First-principles data

FeAl2Cd4 [C2/m] by mBEEF → reflectance at 589 nm 68.62 %, refractive index at 589 nm 3.281, extinction coefficient at 589 nm 4.848, refractive index at 193 nm 0.396, extinction coefficient at 193 nm 1.899
double perovskite LiLa2RuO6, neutral La-on-Ru antisite defect, 40-atom cell, from the pure elements by PBEsol (remark: not the ground state) → formation energy -0.45 eV